Calculated properties

short-circuited MIM structure (insulator: wurtzite AlN(0001), electrodes: RuAl(110)), 8 cation planes thick, CsCl-type RuAl strained to fit the film, abrupt single-domain model, polarized from bottom to top, with one N moved from the film's outermost layer into the electrode at the top interface, one per 83 Å², neutral cell / r2SCAN+rVV10 (remark: not checked against measurements; the electrode is strained by up to 6.2%; an electrode reconstructed) / net energy of relocating that N atom into the electrode 2.86 eV / Bader electron transfer from the defect to the bottom electrode atoms -0.11 / defect-induced Bader electron gain of the top electrode's own atoms -0.33 / Bader charge of the shifted N atom -1.63 e / d_pen of the moved N past the electrode's first metal plane 2.04 Å